When the (10-10) surface of PuGa2 in P6/mmm (ending in Ga over Pu) is calculated with r²SCAN, the E$_{surf}$ is 1.27 J/m².
When a (100)-oriented surface of AuCu3-type YSn$_{3}$ in No. 221 (half a layer of Sn termination above YSn) is calculated with r²SCAN, the E$_{surf}$ is 0.53 J/m².
We ran r²SCAN on a (100)-oriented surface of ThPt$_{2}$Ge$_{2}$ in No. 129 (ThPt$_{2}$Ge$_{2}$ termination above ThPt$_{2}$Ge$_{2}$) and found that its E$_{surf}$ is 1.28 J/m².
When a (001)-oriented surface of BaSn$_{2}$O$_{2}$(OH)$_{2}$ in No. 11 (Sn termination above Sn and H) is calculated with r2SCAN+rVV10, the E$_{surf}$ is 0.28 J/m².
We ran r²SCAN on a (01$\bar{1}$2)-oriented surface of Al$_{6}$C$_{3}$N$_{2}$ in No. 166 (N termination above 2 Al) and found that its E$_{surf}$ is 1.87 J/m².
When a (110)-oriented surface of Mg$_{3}$Mo$_{2}$Al$_{18}$ in No. 227 (half a layer of Al termination above half a layer of MgMo, 2 Al, 2 Al, half a layer of Al and Mg$_{2}$MoAl$_{4}$) is calculated with r²SCAN, the E$_{surf}$ is 1.32 J/m².
When a (110)-oriented surface of Ca$_{5}$Ag$_{3}$ in No. 140 (half a layer of Ca$_{2}$Ag$_{2}$ termination above 2 Ca) is calculated with r²SCAN, the E$_{surf}$ is 0.75 J/m².
We ran r2SCAN+U on the (0001) surface of CuCoO3 in R-3 (ending in Cu over 3 O) and found that its E$_{surf}$ is 1.03 J/m².
We ran r²SCAN on the (100) surface of Cs2Ca3(SO4)4 in P21/c (ending in O over SO2) and found that its E$_{surf}$ is 0.38 J/m².
We ran r²SCAN on a (001)-oriented surface of copper iron tin sulphide in No. 111 (half a layer of Cu termination above 2 S) and found that its E$_{surf}$ is 0.43 J/m².
We ran r²SCAN on a (10$\bar{1}$0)-oriented surface of hafnium tin carbide MAX phase (Sn (out of Hf$_{2}$Sn) termination above 2 Hf (out of Hf$_{2}$Sn) and 2 C) and found that its E$_{surf}$ is 1.67 J/m².
We ran r2SCAN+rVV10 on a (0001)-oriented surface of yttrium oxide chloride in No. 166 (Cl termination above Y) and found that its E$_{surf}$ is 0.11 J/m².
We ran r²SCAN on the (010) surface of Sr2Sc2(B2O5)(BO3)2 in P-1 (ending in O over SrO) and found that its E$_{surf}$ is 0.81 J/m².
We ran r²SCAN on a (10$\bar{1}$0)-oriented surface of ZrTiInN in No. 164 (In (out of ZrTiIn) termination above ZrTi (out of ZrTiIn) and 2 N) and found that its E$_{surf}$ is 1.43 J/m².
When the (100) surface of γ-Au5Zn8 in I-43m (ending in half a plane of Au over 2 Zn) is calculated with r²SCAN, the E$_{surf}$ is 1.02 J/m².
When the (001) surface of BaMo2TeO9 in P21 (ending in Ba over O) is calculated with r²SCAN, the E$_{surf}$ is 0.49 J/m².
When a (101)-oriented surface of ordered GaSb$_{0.5}$P$_{0.5}$ in No. 122 (half a layer of Ga termination above Sb) is calculated with r²SCAN, the E$_{surf}$ is 0.95 J/m².
We ran r2SCAN+rVV10 on the (111) surface of rock-salt ScSb in Fm-3m (ending in half a plane of Sb over Sc) and found that its E$_{surf}$ is 1.64 J/m².
We ran r²SCAN on a (100)-oriented surface of ordered Cd$_{0.2}$Zn$_{0.8}$O in No. 119 (CdZn$_{4}$O$_{5}$ termination above CdZn$_{4}$O$_{5}$) and found that its E$_{surf}$ is 1.07 J/m².
We ran r²SCAN on a (001)-oriented surface of NbFe$_{6}$Al$_{5}$ in No. 71 (Fe$_{2}$Al$_{2}$ termination above NbFe$_{2}$Al) and found that its E$_{surf}$ is 1.76 J/m².
When a (111)-oriented surface of tribarium diphosphide in No. 206 (3 Ba termination above 3 Ba and 3 Ba) is calculated with r2SCAN+rVV10, the E$_{surf}$ is 0.47 J/m².
When a (210)-oriented surface of ZrRh in No. 62 (Rh termination above Zr) is calculated with r²SCAN, the E$_{surf}$ is 1.73 J/m².
We ran r²SCAN on the (101) surface of GdCo2Si2 in I4/mmm (ending in Si over Co) and found that its E$_{surf}$ is 2.19 J/m².
We ran r²SCAN on a (101)-oriented surface of palladium(II) oxide chloride in No. 141 (half a layer of Pd termination above Cl) and found that its E$_{surf}$ is 0.66 J/m².